Q: What does r²SCAN+rVV10 give for the reaction Li* + F* + CF3COOH(g) → Li vacancy + Li(CF3COO)(g) + HF(g) at a top Li atom (originally bonded to 5 F) on LiF(100) (1.18 nm² cell) (remark: this method missed its lab check on which materials etch)?
A: The overall reaction energy, normalised to the number of atoms removed is 3.53 eV.

Task: estimate the r²SCAN+rVV10 result for the reaction Hf* + 4 F* + 4 SiH4(g) → Hf vacancy + HfH4(g) + 4 SiH3F(g) at a top Hf atom (originally bonded to 6 F) on HfF4(-111) (1.78 nm² cell) (remark: this method missed its lab check on which materials etch).
Answer: overall reaction energy, normalised to the number of atoms removed 7.96 eV

Task: estimate the RPBE//r²SCAN+rVV10 result for the reaction Sc* + 3 F* + 2 Htfac(g) → Sc vacancy + ScF(tfac)2(g) + 2 HF(g) (tfac = trifluoroacetylacetonate) at a top Sc atom (originally bonded to 5 F) on ScF₃(100), fivefold site (lateral cell area of 1.62 nm²) (remark: r2SCAN+rVV10 missed its lab check on which materials etch; includes a rearrangement of the surface; the vacancy's form may be peculiar to r2SCAN+rVV10).
Answer: overall reaction energy, normalised to the number of atoms removed 3.99 eV

Q: What does rev-vdW-DF2//r²SCAN+rVV10 give for the reaction Ni* + 2 HCl(g) + pyridine(g) → NiCl2(py)(g) + H2(g) (py = pyridine) at the added Ni atom (originally bonded to 3 Ni) on adatom on Ni(111) (lateral cell area of 1.30 nm²) (remark: not checked against measurements)?
A: The overall reaction energy, normalised to the number of atoms removed is -0.91 eV.